1. BaAlO(BO3) in Pnma: G0W0 with spin-orbit coupling theoretical energy band gap 6.7 eV
2. portlandite Ca(OH)2: DFT-HSE06 theoretical energy band gap 6.1 eV